DFT results

G0W0 from r2SCAN+U run on Fe2GeO4 (space group No. 227), cell and ions relaxed in r2SCAN+U finished: calculated least direct gap = 2.00 eV [measured: optical gap = 2.3 eV (spinel, single crystal, approximate, optical absorption edge)]
r2SCAN0 run on Ba2Cu3NaS5 (space group No. 12) finished: formation energy = -1.3 eV/atom
vdW-DF2 run on Cl4CuRb2 (space group No. 64) finished: magnetic moment = 0.1 μB/atom
PBEsol run on Ce7Ni3 (space group No. 186) (remark: it relaxed far from the starting structure) finished: volume = 22 Å³/atom